## aqueous-phase ligand exchange [Sn(CH$_3$N$_5$)(OH)(H$_2$O)$_2$]⁺ + CH$_2$N$_5$⁻ → [Sn(CH$_2$N$_5$)(CH$_3$N$_5$)(OH)] + 2 H$_2$O, ligand, in any protonation state: 5-aminotetrazolate
PBE0-D3(BJ)/SMD//B3LYP-D4 with 12 explicit outer waters results
remark: the same calculation in ωB97M-V/SMD missed its lab check; the method's mean absolute error on like measurements is 3.3 log units
log₁₀ K$_{bind}$ (25 °C): 6.2

## GaAlSb2 (space group P-4m2), Mg on Al's site, an ordered alloy, with the pure elements as reservoirs
r2SCAN+rVV10 with HSE06 band edges results
remark: not checked against measurements
formation energy with the Fermi level at midgap: 0.12 eV
defect charge state q (E$_F$ at midgap): -1 e

## bare diamond(100)(2×1) in the symmetric-dimer configuration, etch step CHF3(g) → CF2 (near the surface, with no covalent bond to it) + F (on 1 C) + H (on 1 C) (CHF3 breaking its C-F bond), supercell cross-section 1.01 nm²
transition-state theory on rev-vdW-DF2//r2SCAN+rVV10 results
remark: not checked against measurements; its electronic state is in doubt; other bonds change too; r2SCAN+rVV10's magnetism here may be an artefact
log₁₀[r(1 Torr, 25 °C)/s⁻¹] for reaction from the gas phase (r per free site): -21.5
log₁₀[r(1 Torr, 250 °C)/s⁻¹] for reaction from the gas phase (r per free site): -11.5
log₁₀[r(1 Torr, 600 °C)/s⁻¹] for reaction from the gas phase (r per free site): -5.9
log₁₀[k(25 °C)/s⁻¹] for reaction from the adsorbed complex: -14.0
log₁₀[k(250 °C)/s⁻¹] for reaction from the adsorbed complex: -3.0

## V$_2$N (space group P-31m), C diffusing interstitially, on the way C takes a site of N and pushes that atom out, at the highest saddle for diffusion in three dimensions, C next to 6 V
r²SCAN results
remark: rough, from a coarse k-mesh
relaxation volume: 5.9 Å3

## monoclinic ZrO$_2$, V$_{O}$-La$_{Zr}$ pair, charge +2, spin 1/2, on the O site with 3 Zr at a mean 2.09 Å, about C1 symmetry, nucleus: Zr with 7 O at 2.07 to 2.22 Å, 4.37 Å from the atom with the most spin
HSE06 results
remark: the isotropic part is numerically unsure by about 3 MHz; the isotropic part lacks core polarization
smallest-magnitude principal value of the ⁹¹Zr hyperfine tensor: -2.93 MHz
zirconium-91 principal hyperfine coupling (intermediate in magnitude): -3.10 MHz
largest-magnitude principal value of the ⁹¹Zr hyperfine tensor: -6.15 MHz

## Si$_{0.5}$Ge$_{0.5}$(100) with OH at each dimer's Si site and H at its Ge site, arranged on alternate sides of the dimer row, band of the bend of GeH bonded to three Si (2 modes per cell) at the reacting site after the step O-H* + HfCl4 → O-HfCl3* + HCl, supercell cross-section 1.2 nm²
PBEsol results
remark: not checked against measurements; one random arrangement of the alloy; the product may have lower forms
integrated IR absorption intensity per cell, polarised along the surface normal: 0.7 km/mol

## gas-phase ligand exchange Rh(C2H4)2(acac) + Si2H6 → RhH(C2H4)2 + CH3C(O)CHC(CH3)OSiH2SiH3, acac: acetylacetonate
ωB97X-D3(BJ) results
reaction entropy change ΔS at 298 K and a pressure of 1 bar: 44.7 J/(mol K)
zero-point energy difference (products minus reactants): -3.2 kJ/mol

## Pca2₁ ZrO$_2$ with 12.5% Ho on cation sites, compensated by vacancies on 3.12% of O sites, zero stress, single Zr$_{28}$Ho$_4$O$_{62}$ SQS, single domain, axis 1 ∥ long axis, axis 3 ∥ P (fluorite reference)
HSE06 results
remark: not checked against measurements; a more distorted form of the stress-free polar phase is lower
elastic constant C$_{11}$: 327 GPa
elastic constant C$_{22}$: 371 GPa
elastic constant C$_{33}$: 383 GPa
elastic constant C$_{23}$: 131 GPa
elastic constant C$_{13}$: 107 GPa
elastic constant C$_{12}$: 132 GPa

## α-quartz SiO2(10-10) with 7.6 vicinal silanols per nm², surface O atom (bonded to Si, and to O of the adsorbate; 2.2 Å below the adsorbate-free surface's top heavy atom) beside adsorbed atomic O, coverage 0.76 per nm²
r2SCAN ΔSCF on r2SCAN+rVV10 geometries results
remark: its lab check passed, but had no case like this; at best metastable, as a reacted form is lower; a bond of the surface opens; less sure, as electrons probably drifted into a level that the hole pulls down
O 1s core-level binding energy (CLBE, from the surface's pre-adsorption vacuum level, aligned to one measured peak): 539.21 eV
O 1s chemical shift referenced to the substrate's own O 1s line: 1.09 eV
core-hole screening contribution to the O 1s BE shift relative to the substrate signal: -0.30 eV

## Ge-Si bond oxidation in an aqueous medium with ClO⁻ as the oxidant (SiGe represented by a GeH$_2$(OH)-SiH$_3$ cluster), 3 extra explicit H2O, [etchant] = 1 M, multistep oxidation, not the lowest path found
PBE0-D3(BJ)/SMD//B3LYP-D4 results
remark: this method missed its lab check; only the oxidant's O transfer was searched, and its Cl transfer may be much faster; ωB97M-V's barriers for Ge and SiGe are far above those from measured etch rates
free energy of activation ΔG$_{act}$ (25 °C, max. rise from reactants or any prior minimum): 40.5 kJ/mol

## the aqueous conversion of [Mn(C2O4)(OH)(H2O)3]⁻ (octahedral, sextet, ligand bound by 2 carboxyl O) to [Mn(C2O4)(OH)(H2O)2]⁻ (trigonal bipyramidal, sextet, ligand bound by 2 carboxyl O), balanced by liquid water; ligand, in any protonation state: oxalate
ωB97M-V/SMD//B3LYP-D4 with no outer waters results
remark: not checked against measurements
ΔG⦵ at 25 °C: -2.0 kJ/mol

## shorted capacitor of tetragonal (P42/nmc) ZrO2 (100) between O-ended RuO2(100) electrodes, 8 cation planes thick, clamped to the polar phase's lattice, pseudocubic indices, fourfold axis in the plane along the polar phase's long axis, rutile RuO2 strained to fit the film, single domain, planes counted from an interface, mean of both sides
r2SCAN+rVV10 results
remark: not checked against measurements; an electrode reconstructed; an interface reacted
Fermi-level density of states of cation layer 1: 0.0385 per eV per cation
Fermi-level density of states of cation layer 2: 0.0022 per eV per cation
Fermi-level density of states of cation layer 3: 0.000195 per eV per cation
Fermi-level density of states of cation layer 4: 1.9e-05 per eV per cation